Calculated properties

near-interface Ge dangling bond with two O and one Ge back-bonds at GeO₂ on Ge(001) (model 2), 1.1 Å into the amorphous GeO2 from interface 1, total charge 0, reaction: Ge-H → bare Ge + H on a nearby anion
functional: RPBE + transition-state theory with a kT/h prefactor
remark: one path at one site in one model; not checked against measurements
order of magnitude, log10(k/s⁻¹), of the forward rate with zero-point vibrational energy correction at 125 °C: 4.1
order of magnitude, log10(k/s⁻¹), of the forward rate with zero-point vibrational energy correction at 400 °C: 8.0

AsGaIn≡As• defect near the interface of Al₂O₃ on As-ended In₀.₅Ga₀.₅As(001), 1.3 Å into the In0.5Ga0.5As from interface 1, the upper As-terminated (001) face of In0.5Ga0.5As against Al2O3, total charge 0, reaction: As-H → bare As + H on a nearby anion
functional: RPBE + transition-state theory with a kT/h prefactor
remark: one path at one site in one model; not checked against measurements
order of magnitude, log10(k/s⁻¹), of the forward rate with zero-point vibrational energy correction at 125 °C: -4.3
order of magnitude, log10(k/s⁻¹), of the forward rate with zero-point vibrational energy correction at 400 °C: 2.9

regular Si-O bond near the interface of Si₄O₅N₂ on Si(001), 1.4 Å into the amorphous Si4O5N2 from interface 1, total charge 0, reaction: among the atoms of Si-O + HF, a step that breaks F-H and forms Si-F and O-H
functional: RPBE + transition-state theory with a kT/h prefactor
remark: one path at one site in one model; a more direct path may be much lower; not checked against measurements
order of magnitude, log10(k/s⁻¹), of the forward rate with zero-point vibrational energy correction at 125 °C: -10.9
order of magnitude, log10(k/s⁻¹), of the forward rate with zero-point vibrational energy correction at 400 °C: -1.0
log10 of the backward rate constant in s⁻¹, including ZPE correction, at 125 °C: 2.2
log10 of the backward rate constant in s⁻¹, including ZPE correction, at 400 °C: 6.8

O vacancy near the o-HfO₂(100)/a-SiO₂ interface, 1.8 Å into the orthorhombic HfO2 from interface 2, total charge +1, reaction: H in the O vacancy → the vacancy + H on a nearby anion
functional: r2SCAN + transition-state theory with a kT/h prefactor
remark: one path at one site in one model; not checked against measurements
order of magnitude, log10(k/s⁻¹), of the forward rate with zero-point vibrational energy correction at 125 °C: -17.1
order of magnitude, log10(k/s⁻¹), of the forward rate with zero-point vibrational energy correction at 400 °C: -4.6
log10 of the backward rate constant in s⁻¹, including ZPE correction, at 125 °C: 4.3
log10 of the backward rate constant in s⁻¹, including ZPE correction, at 400 °C: 8.0

SiO₂/Si(001), Si dangling bond (backed by three Si, a centre of the Pb family) near the interface, 0.9 Å into the Si from interface 1, total charge 0, reaction: Si-H + H′2 → Si-H′ + HH′
functional: r2SCAN+rVV10 + transition-state theory with a kT/h prefactor
remark: one path at one site in one model; the same calculation in HSE06 missed its lab check
order of magnitude, log10(k/s⁻¹), of the forward rate with zero-point vibrational energy correction at 125 °C: -20.3
order of magnitude, log10(k/s⁻¹), of the forward rate with zero-point vibrational energy correction at 400 °C: -6.5
log10 of the backward rate constant in s⁻¹, including ZPE correction, at 125 °C: -18.2
log10 of the backward rate constant in s⁻¹, including ZPE correction, at 400 °C: -5.2

regular O atom near the interface of amorphous SiO2 on rutile SnO2(101), 5.8 Å into the amorphous SiO2 from interface 1, total charge +1, reaction: O-H → H on another O, sought towards the channel's middle
functional: r2SCAN + transition-state theory with a kT/h prefactor
remark: one path at one site in one model; not checked against measurements
order of magnitude, log10(k/s⁻¹), of the forward rate with zero-point vibrational energy correction at 125 °C: 7.7
order of magnitude, log10(k/s⁻¹), of the forward rate with zero-point vibrational energy correction at 400 °C: 10.1
log10 of the backward rate constant in s⁻¹, including ZPE correction, at 125 °C: 1.3
log10 of the backward rate constant in s⁻¹, including ZPE correction, at 400 °C: 6.3

regular Si-N bond near the interface of Si₃N₄ on Si(001), 1.7 Å into the amorphous Si3N4 from interface 2, total charge 0, reaction: among the atoms of Si-N + H2, a step that breaks H-H and forms Si-H and N-H
functional: HSE06 + transition-state theory with a kT/h prefactor
remark: one path at one site in one model; a more direct path may be much lower; not checked against measurements
order of magnitude, log10(k/s⁻¹), of the forward rate with zero-point vibrational energy correction at 125 °C: -17.9
order of magnitude, log10(k/s⁻¹), of the forward rate with zero-point vibrational energy correction at 400 °C: -5.1
log10 of the backward rate constant in s⁻¹, including ZPE correction, at 125 °C: -0.4
log10 of the backward rate constant in s⁻¹, including ZPE correction, at 400 °C: 5.2

non-defective Al–O bond near the interface of amorphous Al₂O₃ on the SnO(001) surface, 1.5 Å into the amorphous Al2O3 from interface 1, total charge 0, reaction: Al-O + H2 → Al-H + H-O
functional: HSE06+D3(BJ) + transition-state theory with a kT/h prefactor
remark: one path at one site in one model; not checked against measurements
order of magnitude, log10(k/s⁻¹), of the forward rate with zero-point vibrational energy correction at 125 °C: 8.0
order of magnitude, log10(k/s⁻¹), of the forward rate with zero-point vibrational energy correction at 400 °C: 10.2
log10 of the backward rate constant in s⁻¹, including ZPE correction, at 125 °C: 6.6
log10 of the backward rate constant in s⁻¹, including ZPE correction, at 400 °C: 9.4

•O≡Hf3 center near the interface of a-HfO₂ with single-layer WS₂, 1.8 Å into the amorphous HfO2 from interface 1, total charge 0, reaction: O-H → bare O + H on a nearby anion
functional: RPBE + transition-state theory with a kT/h prefactor
remark: one path at one site in one model; not checked against measurements
order of magnitude, log10(k/s⁻¹), of the forward rate with zero-point vibrational energy correction at 125 °C: 4.8
order of magnitude, log10(k/s⁻¹), of the forward rate with zero-point vibrational energy correction at 400 °C: 8.4
log10 of the backward rate constant in s⁻¹, including ZPE correction, at 125 °C: -0.4
log10 of the backward rate constant in s⁻¹, including ZPE correction, at 400 °C: 5.3

Si dangling bond (backed by one Ge, one O and one Si) near the interface of HfO₂/SiO₂ on Si₀.₇₅Ge₀.₂₅(001) strained to Si, 0.6 Å into the Si0.75Ge0.25 from interface 1, the upper (001) face of Si0.75Ge0.25 against SiO2, total charge -1, reaction: Si-H + H in a bond of the channel → bare Si + H2
functional: HSE06 + transition-state theory with a kT/h prefactor
remark: one path at one site in one model; the bonds that change differ from those named; only one step of a longer route, starting from an intermediate; this method missed its lab check
order of magnitude, log10(k/s⁻¹), of the forward rate with zero-point vibrational energy correction at 125 °C: -1.1
order of magnitude, log10(k/s⁻¹), of the forward rate with zero-point vibrational energy correction at 400 °C: 4.8
log10 of the backward rate constant in s⁻¹, including ZPE correction, at 125 °C: 3.7
log10 of the backward rate constant in s⁻¹, including ZPE correction, at 400 °C: 7.7

O vacancy near the interface of SiO₂ on Si₀.₇₅Ge₀.₂₅(001) strained to Si, 5.7 Å into the amorphous SiO2 from interface 1, total charge 0, reaction: Si-Si + HF → Si-F + H-Si
functional: r2SCAN + transition-state theory with a kT/h prefactor
remark: one path at one site in one model; the reactants have a lower arrangement; not checked against measurements
order of magnitude, log10(k/s⁻¹), of the forward rate with zero-point vibrational energy correction at 125 °C: -0.4
order of magnitude, log10(k/s⁻¹), of the forward rate with zero-point vibrational energy correction at 400 °C: 5.2

Ga dangling bond back-bonded to three As atoms near the HfO₂/GaAs(110) interface, 1.0 Å into the GaAs from interface 2, the lower (110) face of GaAs against HfO2, total charge 0, reaction: Ga• + H2O → Ga-OH + H
functional: r2SCAN + transition-state theory with a kT/h prefactor
remark: one path at one site in one model; the released atom ends up bonded, not free; the reactants have a lower arrangement; not checked against measurements
order of magnitude, log10(k/s⁻¹), of the forward rate with zero-point vibrational energy correction at 125 °C: 10.2
order of magnitude, log10(k/s⁻¹), of the forward rate with zero-point vibrational energy correction at 400 °C: 11.5

SiO₂ on Si₀.₅Ge₀.₅(001) pseudomorphic to Si, Si dangling bond (backed by two Si and one Ge, a centre of the Pb family) near the interface, 0.9 Å into the Si0.5Ge0.5 from interface 1, total charge -1, reaction: Si-H + H in a bond of the channel → bare Si + H2
functional: HSE06 + transition-state theory with a kT/h prefactor
remark: one path at one site in one model; the bonds that change differ from those named; this method missed its lab check
order of magnitude, log10(k/s⁻¹), of the forward rate with zero-point vibrational energy correction at 125 °C: 2.6
order of magnitude, log10(k/s⁻¹), of the forward rate with zero-point vibrational energy correction at 400 °C: 7.0

N vacancy near the interface of Si₃N₄ on the polar faces of Al₀.₂₅Ga₀.₇₅N, 3.4 Å into the amorphous Si3N4 from interface 1, the metal face, (0001), of Al0.25Ga0.75N against Si3N4, total charge +1, reaction: the N vacancy + H2 → 2 H on its cations
functional: HSE06 + transition-state theory with a kT/h prefactor
remark: one path at one site in one model; not checked against measurements
order of magnitude, log10(k/s⁻¹), of the forward rate with zero-point vibrational energy correction at 125 °C: 3.0
order of magnitude, log10(k/s⁻¹), of the forward rate with zero-point vibrational energy correction at 400 °C: 7.3
log10 of the backward rate constant in s⁻¹, including ZPE correction, at 125 °C: -7.8
log10 of the backward rate constant in s⁻¹, including ZPE correction, at 400 °C: 0.9

regular Si-O bond near the interface of SiO2 on relaxed Si0.25Ge0.75(001), 0.4 Å into the Si0.25Ge0.75 from interface 1, total charge 0, reaction: Si-O + H2 → Si-H + H-O
functional: HISS + transition-state theory with a kT/h prefactor
remark: one path at one site in one model; not checked against measurements
order of magnitude, log10(k/s⁻¹), of the forward rate with zero-point vibrational energy correction at 125 °C: -16.8
order of magnitude, log10(k/s⁻¹), of the forward rate with zero-point vibrational energy correction at 400 °C: -4.4

regular Si-O bond near the interface of HfO₂ on Si(001), 0.1 Å into the Si from interface 2, the lower (001) face of Si against HfO2, total charge 0, reaction: Si-O + H2 → Si-H + H-O
functional: RPBE + transition-state theory with a kT/h prefactor
remark: one path at one site in one model; not checked against measurements
order of magnitude, log10(k/s⁻¹), of the forward rate with zero-point vibrational energy correction at 125 °C: -16.2
order of magnitude, log10(k/s⁻¹), of the forward rate with zero-point vibrational energy correction at 400 °C: -4.1